Compound	Case	Theory	Remark	Zn 2p3/2 relative binding energy (substrate line set to zero) [eV]
amorphous InGaZnO4 with 6.9 OH per nm²	surface Zn atom (bonded to 4 O; 1.1 Å below the adsorbate-free surface's top heavy atom) beside intact adsorbed MoF6, coverage 0.86 per nm²	HSE06 ΔSCF on r2SCAN+rVV10 geometries	its lab check passed, but had no case like this; one small patch, and a learned potential made the glass; the surface is metastable, as it has a lower form; at best metastable, as a reacted form is lower; a bond of the surface opens	1.15